DFT results

ScGaO3 (P63cm), hole carriers by HSE06+SOC => thermoelectric power (TEP) at 600 K with doping of 1e+18 per cubic centimetre 826 uV/K, thermoelectric power (TEP) at 600 K with doping of 1e+19 per cubic centimetre 627 uV/K, thermoelectric power (TEP) at 600 K with doping of 1e+20 per cubic centimetre 429 uV/K, thermoelectric power (TEP) at 600 K with doping of 1e+21 per cubic centimetre 232 uV/K
CaCu4As2 (R-3m) by HSE06+SOC => undoped a-axis Seebeck coefficient at 300 K -4 uV/K, undoped a-axis Seebeck coefficient at 600 K -6 uV/K, undoped a-axis Seebeck coefficient at 900 K -5 uV/K, c-axis Seebeck coefficient α_c (undoped, T = 300 K) -34 uV/K, c-axis Seebeck coefficient α_c (undoped, T = 600 K) -63 uV/K, c-axis Seebeck coefficient α_c (undoped, T = 900 K) -84 uV/K
CaNb2O4 (Pbcm) by r2SCAN => ν of the strongest IR band 636 cm-1, absolute infrared intensity of the most intense band 613 km/mol, infrared intensity sum 3251 km/mol, highest polar LO phonon frequency 716 cm-1
CdZn2O3 (Cc), electrons by r2SCAN+SOC (remark: The undoped crystal's own electrons and holes change the coefficient by 10 μV/K or more up to 10¹⁸ per cm³ at 900 K, and the second set's often at heavier doping and lower temperature too. Those values hang on the gap, and on giving electrons and holes the same relaxation time. r2SCAN usually makes a gap too narrow. HSE06 gives these bands a gap of 1.72 eV) => largest ratio of power factor to scattering time at 300 K 1.3 ×10¹⁰ W/(m K² s), largest ratio of power factor to scattering time at 600 K 3.8 ×10¹⁰ W/(m K² s), largest ratio of power factor to scattering time at 900 K 7.1 ×10¹⁰ W/(m K² s)
Hg3TeS2 (Cc) by r2SCAN+SOC (remark: The undoped crystal's own electrons and holes change the coefficient by 10 μV/K or more up to 10¹⁹ per cm³ at 300 K, up to 10²⁰ at 600 K and up to 10²⁰ at 900 K, and the second set's often at heavier doping and lower temperature too. Those values, of which some even have their sign reversed, hang on the gap, and on giving electrons and holes the same relaxation time. r2SCAN usually makes a gap too narrow) => undoped thermopower S at 300 K with relaxation time inversely proportional to the DOS -107 uV/K, undoped thermopower S at 600 K with relaxation time inversely proportional to the DOS -76 uV/K, undoped thermopower S at 900 K with relaxation time inversely proportional to the DOS -62 uV/K
C6H3CsN2O6 (P-1), hole carriers by r2SCAN+SOC (remark: The holes are so heavy that they may hop rather than move in bands, which the calculation assumes) => largest ratio of power factor to scattering time at 300 K 4.7 ×10¹⁰ W/(m K² s), largest ratio of power factor to scattering time at 600 K 5.0 ×10¹⁰ W/(m K² s), largest ratio of power factor to scattering time at 900 K 4.4 ×10¹⁰ W/(m K² s)
AgMg2InTe4 (I-42m), hole carriers by r2SCAN+SOC => thermoelectric power (TEP) at 300 K with doping of 1e+18 per cubic centimetre 512 uV/K, thermoelectric power (TEP) at 300 K with doping of 1e+19 per cubic centimetre 316 uV/K, thermoelectric power (TEP) at 300 K with doping of 1e+20 per cubic centimetre 140 uV/K, thermoelectric power (TEP) at 300 K with doping of 1e+21 per cubic centimetre 42 uV/K
V4O7F5 (P1) by r2SCAN+U and HSE06 (remark: signs depend on the cell's orientation) => piezoelectric matrix element e11 (stress-charge form) 0.32 C/m², piezoelectric matrix element e12 (stress-charge form) -0.07 C/m², piezoelectric matrix element e13 (stress-charge form) -0.24 C/m², piezoelectric matrix element e14 (stress-charge form) 0.07 C/m², piezoelectric matrix element e15 (stress-charge form) -0.73 C/m², piezoelectric matrix element e16 (stress-charge form) -0.39 C/m²
Mg2Al2Se5 (P-3m1), hole carriers by HSE06+SOC => thermoelectric power (TEP) at 300 K with doping of 1e+18 per cubic centimetre 459 uV/K, thermoelectric power (TEP) at 300 K with doping of 1e+19 per cubic centimetre 262 uV/K, thermoelectric power (TEP) at 300 K with doping of 1e+20 per cubic centimetre 90 uV/K, thermoelectric power (TEP) at 300 K with doping of 1e+21 per cubic centimetre 60 uV/K
CsZnBP2O8 (P-1) by r2SCAN (remark: without LO-TO splitting) => ω_max(Γ) 1194 cm-1
MgCdSeS (R3m), hole carriers by r2SCAN+SOC => thermoelectric power (TEP) at 900 K with doping of 1e+18 per cubic centimetre 662 uV/K, thermoelectric power (TEP) at 900 K with doping of 1e+19 per cubic centimetre 464 uV/K, thermoelectric power (TEP) at 900 K with doping of 1e+20 per cubic centimetre 274 uV/K, thermoelectric power (TEP) at 900 K with doping of 1e+21 per cubic centimetre 124 uV/K
Ga2TaSbO8 (Cmmm) by r2SCAN => average on-site force constant of Ga 245 N/m, average on-site force constant of Ta 467 N/m, average on-site force constant of Sb 571 N/m, average on-site force constant of O 245 N/m
BaYCuO3 (Cmcm) by r2SCAN => high-frequency dielectric constant 4.31, refractive index (RI) 2.08, refractive index anisotropy (Δn) 0.097, reflectivity below the band gap 0.122, electronic dipole polarizability 12.8 Å³ per formula unit, highest polar LO phonon frequency 720 cm-1
Ba2CaPd3O6 (Fmmm) by r2SCAN => rms vibrational amplitude of barium along a single axis at T = 0 K 0.043 angstrom, rms vibrational amplitude of calcium along a single axis at T = 0 K 0.046 angstrom, rms vibrational amplitude of palladium along a single axis at T = 0 K 0.034 angstrom, rms vibrational amplitude of oxygen along a single axis at T = 0 K 0.058 angstrom
Be2Ge2As3P (C2), conduction-band electrons by r2SCAN+SOC (remark: The undoped crystal's own electrons and holes change the coefficient by 10 μV/K or more up to 10¹⁸ per cm³ at 900 K, and the second set's often at heavier doping and lower temperature too. Those values hang on the gap, and on giving electrons and holes the same relaxation time. r2SCAN usually makes a gap too narrow. HSE06 gives these bands a gap of 1.24 eV) => thermoelectric power (TEP) at 900 K with doping of 1e+18 per cubic centimetre -495 uV/K, thermoelectric power (TEP) at 900 K with doping of 1e+19 per cubic centimetre -405 uV/K, thermoelectric power (TEP) at 900 K with doping of 1e+20 per cubic centimetre -226 uV/K, thermoelectric power (TEP) at 900 K with doping of 1e+21 per cubic centimetre -117 uV/K
Sr6TeSe3S2 (C2/m) by r2SCAN+rVV10 and r2SCAN => ν of the strongest IR band 167 cm-1, absolute infrared intensity of the most intense band 427 km/mol, infrared intensity sum 2936 km/mol, highest polar LO phonon frequency 245 cm-1
Hg2GeSiP4 (I-4) by r2SCAN => average on-site force constant of Hg 78 N/m, average on-site force constant of Ge 200 N/m, average on-site force constant of Si 226 N/m, average on-site force constant of P 181 N/m
Ba3CrN3 (P63/m) by HSE06+SOC => undoped electrical conductivity over relaxation time at 300 K 34 ×10¹⁸ per Ω m s, undoped electrical conductivity over relaxation time at 600 K 35 ×10¹⁸ per Ω m s, undoped electrical conductivity over relaxation time at 900 K 36 ×10¹⁸ per Ω m s
Ni7(TeO3)6Cl2 (R-3) by r2SCAN+U (remark: without LO-TO splitting) => ω_max(Γ) 803 cm-1
Ba3NF3 (P21/m) by r2SCAN => max. phonon frequency 423 cm-1, highest zone-center longitudinal optical phonon frequency 421 cm-1, mean vibrational frequency 162 cm-1, Debye temperature Θ_D based on the mean phonon frequency ⟨ω⟩ 311 K, largest phonon DOS gap 0 cm-1, zero-point vibrational energy 30.1 meV atom⁻¹
Cu8O7 (I-4m2) by r2SCAN => average phonon frequency of the Cu atoms 194 cm-1, average phonon frequency of the O atoms 446 cm-1
Ba3Bi2O8 (R-3m), hole carriers by r2SCAN+SOC => thermoelectric power (TEP) at 900 K with doping of 1e+18 per cubic centimetre 805 uV/K, thermoelectric power (TEP) at 900 K with doping of 1e+19 per cubic centimetre 607 uV/K, thermoelectric power (TEP) at 900 K with doping of 1e+20 per cubic centimetre 410 uV/K, thermoelectric power (TEP) at 900 K with doping of 1e+21 per cubic centimetre 224 uV/K
Mn5SnO12 (C2/m), at 300 kelvin by r2SCAN+U+rVV10 => phononic part of the thermal conductivity 41 W m-1 K-1, isotopically pure lattice thermal conductivity 41 W m-1 K-1, lattice thermal conductivity at a grain size of 100 nm 26 W m-1 K-1, lattice thermal diffusivity α_L 15 mm²/s, C_V/V 2.66 MJ/(m³ K), heat-capacity-weighted anharmonic phonon linewidth as a percentage of frequency 0.65
K3I2Br (P-3m1) by r2SCAN+rVV10 => u_rms of K along c at 298 K 0.177 angstrom, root mean square atomic displacement (K, ⊥ c, 298 K) 0.177 angstrom, u_rms of I along c at 298 K 0.173 angstrom, root mean square atomic displacement (I, ⊥ c, 298 K) 0.174 angstrom, u_rms of Br along c at 298 K 0.174 angstrom, root mean square atomic displacement (Br, ⊥ c, 298 K) 0.170 angstrom